{"compound": "Cu", "space_group": "Fm-3m, No. 225", "system": "substitutional-interstitial Ag-B pair (Ag on the Cu site), cell with 108 lattice sites, defect–defect distance 2.14 Å, 4 bridging host atoms, B 5-fold coordinated to Cu", "method": "r²SCAN", "shortest B-Cu distance [Å]": 1.88}